When tetragonal Sc4ZrN5 in I4/m, #87 (+1% biaxial strain in the (100) plane, other dimensions held) is calculated with DFT (r2SCAN), the density of states within about 0.2 eV of the Fermi level is 0.146 states/eV per atom, the energy relative to the unstrained cell is 3.929 meV/atom and the mean in-plane stress, positive in tension is 5.326 GPa.
When monoclinic Mn2Fe5Pt3 in P2/m, #10 is calculated with PBEsol+DMFT, the largest lasting moment of a d shell in the paramagnet is 2.311 μB and the largest instantaneous moment of a d shell is 2.859 μB.
We ran GFN1-xTB (tight binding) on tetragonal PtS in P42/m, #84 and found that its mean electron mass is 0.48 m_e.
When monoclinic YCuS2 in C2/m, #12 is calculated with DFT (r2SCAN) (remark: doubtful), the mean electron mass is 0.86 m_e.
We ran vdW-DF-C09 on Ga4TeSe3 in Cm (remark: doubtful: the differences between the cells may be largely numerical noise or rounding) and found that its mean electron mass is 0.13 m_e.
We ran BEEF-vdW on tetragonal V5Te4 in I4/m, #87 (at 3 GPa) (remark: doubtful) and found that its net moment is 0.43 μB/atom.
We ran DFT (PBEsol) on L12 Ni3Ge in Pm-3m, #221 and found that its bulk modulus is 217 GPa.
When CaFeOTe in P21/m (-1% biaxial strain in the (001) plane) is calculated with PET-OMat-S (machine-learned potential), the energy relative to the unstrained cell is 2.019 meV/atom and the mean in-plane stress, positive in tension is -1.567 GPa.
We ran PET-OMat-S (machine-learned potential) on monoclinic Y2Cd3Si2 in C2/m, #12 and found that its shear modulus (Hill average) is 33.83 GPa, its Young's modulus (Hill average) is 86.61 GPa, its Poisson's ratio (Hill average) is 0.280, its longitudinal speed of sound in a polycrystal is 4.222 km/s, its transverse speed of sound in a polycrystal is 2.333 km/s and its elastic Debye temperature is 277.0 K.
We ran DFT-LDA on VNi in P4/mmm and found that its volume is 11.1 Å³/atom.
We ran r2SCAN+D4 on triclinic C6H6Ga2F2O4 in P-1, #2 and found that its volume is 10.4 Å³/atom.
When Ba5Mg in P4/mmm is calculated with DFT (PBEsol), the bulk modulus is 10 GPa.
We ran DFT (r2SCAN) on monoclinic Ba2LaAcO4I2 in Pm, #6 (Amm2 order with 53% unlike pairs) and found that its volume is 26.7 Å³/atom.
We ran r2SCAN+D3(BJ)-ATM on C18H10I2O2S2 in P21/c and found that its volume is 13.0 Å³/atom.
When tetragonal Co3AgAl4 in P4/mmm, #123 (at 3 GPa) is calculated with PET-MAD-S 1.6 (machine-learned potential), the volume is 12.2 Å³/atom.
We ran r2SCANh on tetragonal Al4BP5 in I-4m2, #119 and found that its calculated smallest direct gap is 1.826 eV.
When Y2AuCu in Fm-3m is calculated with rev-vdW-DF2, the volume is 21.8 Å³/atom.
We ran PET-OMAD-S (machine-learned potential) on tetragonal Hf5Ru3 in P4/mmm, #123 (on the lattice of Ti5Ru3) and found that its shear modulus (Hill average) is 135.3 GPa, its Young's modulus (Hill average) is 357.7 GPa, its elastic constant C11 is 536.6 GPa, its elastic constant C12 is 239.2 GPa, its elastic constant C13 is 249.5 GPa and its elastic constant C33 is 468.7 GPa.
When HNiTe2 in Pmn21 is calculated with r2SCAN+rVV10, the calculated band gap is 0.00 eV.
When tetragonal MnNi6Ga in P4/mmm, #123 (-0.8% uniaxial strain along [001]) is calculated with SevenNet-0 (machine-learned potential), the volume is 11.2 Å³/atom.
When rhombohedral YScIn2N4 in R3m, #160 (+3% biaxial strain in the (0001) plane) is calculated with DFT (PBEsol), the hole mass (harmonic mean over directions) is 0.633 m_e, the energy relative to the unstrained cell is 26.38 meV/atom and the mean in-plane stress, positive in tension is 10.74 GPa.
When SiO2 in P21/c (-3% biaxial strain in the (001) plane) is calculated with DFT (r2SCAN) (remark: doubtful), the lowest optical phonon at the zone centre (negative if imaginary) is 29.74 cm⁻¹.
We ran DFT (r2SCAN) on tetragonal La4AsS7 in P-4m2, #115 and found that its volume is 23.0 Å³/atom.
We ran PET-OMat-S (machine-learned potential) on orthorhombic La3RuSn in Fmmm, #69 and found that its volume is 28.6 Å³/atom.
We ran rVV10 on C12F8AuN5O3 in C2 and found that its volume is 13.2 Å³/atom.
We ran r2SCAN-L on rhombohedral BaBi2Al2O7 in R32, #155 (-3% uniaxial strain along [0001], other dimensions held) and found that its energy relative to the unstrained cell is 4.745 meV/atom and its uniaxial stress, positive in tension is -2.555 GPa.
When tetragonal SnCd3Se4 in I4/mmm, #139 is calculated with SOGGA11, the density of states within about 0.2 eV of the Fermi level is 0.148 states/eV per atom.
We ran DFT (r2SCAN) on rhombohedral In2Ga5P7 in R3m, #160 and found that its lattice constant a is 3.942 Å, its lattice constant c is 67.92 Å, its density is 4.332 g/cm³ and its mean distance to the nearest neighbour is 2.389 Å.
When rhombohedral Pb3Si3C8 in R3m, #160 is calculated with MACE-MPA-0 (machine-learned potential) (remark: doubtful: it relaxed to a cell whose proportions differ from the given one's by over 8%), the bulk modulus is 142 GPa.
When hexagonal Fe6AlGaB in P-6, #174 (spins ferromagnetic) is calculated with DFT (r2SCAN), the volume is 11.7 Å³/atom.
We ran DFT-LDA on FeIr4Zn2Sn in P4/mmm (remark: without LO-TO splitting) and found that its top optical phonon is 256 cm-1.
When monoclinic C5RuSe5 in C2/c, #15 is calculated with evGW0@r2SCAN, the calculated band gap is 2.34 eV.